| formula | system | theory | remark | result |
|---|---|---|---|---|
| amorphous Ga2O3 | O atom (bonded to 3 Ga; to 2 Ga without the defect; 2.92 Å from the defect) at an O vacancy (charge +2; the missing O was bonded to 3 Ga; nearest metals Ga at 1.8 Å, Ga at 2.5 Å, Ga at 2.5 Å, Ga at 2.5 Å and Ga at 3.1 Å) | r²SCAN | not checked against measurements; a learned potential made the glass; includes a lasting rearrangement of the glass; without the cell's charged background, about 0.2 eV higher per unit of positive charge; with the core hole its sign may differ | initial-state O 1s binding-energy shift (relative to its element's mean in the defect-free film) 0.24 eV; initial-state O 1s binding-energy shift (relative to the same atom without the defect) 0.70 eV |
| transition state 2 along the aqueous H2F3⁻ pathway cleaving Si-O in Si(CH3)2(OH)-OSi(OH)3, a cluster representing a low-k organosilicate | 3 further explicit waters, etchant at 1 mol/L, associative path; at this point: Si-O breaks | B3LYP-D4/C-PCM | - | Si-O distance (bond to the leaving group) 2.245 Å; magnitude of the imaginary frequency 71 cm-1 |
| (100)-oriented Si0.5Ge0.5 in the 2×1 dimer reconstruction with one chemisorbed Cl at every dimer atom | C atom (bonded to H and 2 C; one of 3 alike) of intact adsorbed pyridine, at a coverage of 0.82/nm² | PBEsol ΔSCF on r2SCAN+rVV10 geometries | not checked against measurements; one random arrangement of the alloy; a bond of the surface opens; less sure, as electrons probably drifted into a level that the hole pulls down | core-level C 1s binding-energy shift (relative to C bonded to H and 2 C in gaseous pyridine, a mean over 3 such atoms) 0.37 eV |
| rutile (TiO2) | Pd_Ti defect, charge +1, spin 1/2, about C1 symmetry, nucleus: Ti with 6 O at 1.82 to 2.19 Å, 2.19 Å from the atom with the most spin | DD-PBE0 on HSE06 geometries | not checked against measurements; a lower, rearranged state exists | quadrupole coupling eQVzz/h of ⁴⁷Ti -17.8 MHz |